DFT results

Within r2SCAN+rVV10, GaAuCd2Se2S2 (Cm, monoclinic) is found to have an average volume per atom of 24.0 A^3/atom.
TiTm2O5 (Cmcm, orthorhombic) was studied in DFT (r2SCAN), where its average volume per atom equals 13.9 A^3/atom.
inverse perovskite TlCa3N was studied in DFT (PBEsol), where its average volume per atom equals 23.2 A^3/atom.
Within r2SCAN+rVV10, Ag2Sc (I4/mmm, tetragonal) is found to have an average volume per atom of 18.3 A^3/atom.
Within r2SCAN+rVV10, SrIr4Bi12 (Im-3) is found to have an average volume per atom of 27.4 A^3/atom.
Within DFT (r2SCAN), ScHfOs2 (Fm-3m) is found to have an average volume per atom of 16.7 A^3/atom.
Within DFT (r2SCAN), PbPt2Ca2 (C2/c, monoclinic) is found to have an average volume per atom of 23.1 A^3/atom.
WGdSi (P4/nmm, tetragonal) was studied in DFT (r2SCAN), where its average volume per atom equals 19.8 A^3/atom.